{"compound": "Ba3SrAg4P2As2", "space_group": "Cm", "method": "DFT-r2SCAN", "average nearest-neighbor distance around Sr (CN = 12) [Å]": 3.382, "average nearest-neighbor distance around Ba (CN = 12) [Å]": 3.444}
{"compound": "PtPdSr₂H₈", "space_group": "C2/m", "method": "DFT-r2SCAN", "average nearest-neighbor distance around Sr (CN = 12) [Å]": 2.708}
{"compound": "Au₄CaSr₃P₄", "space_group": "C2/m", "method": "DFT-r2SCAN", "average nearest-neighbor distance around Sr (CN = 12) [Å]": 3.269, "average nearest-neighbor distance around Ca (CN = 12) [Å]": 3.215}
{"compound": "Au₄Ca₃SrP₄", "space_group": "C2/m", "method": "DFT-r2SCAN", "average nearest-neighbor distance around Sr (CN = 12) [Å]": 3.235, "average nearest-neighbor distance around Ca (CN = 12) [Å]": 3.179}